Computed values

| formula | space group | case | theory | result |
|---|---|---|---|---|
| HfSnTe3S | Pm | +1.5% shear strain between [010] and [100] | r2SCAN+D3(BJ) | energy relative to the unstrained cell 0.129 meV/atom; shear stress 0.087 GPa |
| fluorite-type Al₂Cu | - | under biaxial strain of -3% in the (001) plane | PBEsol | lowest optical phonon at the zone centre (negative if imaginary) 263.0 cm⁻¹ |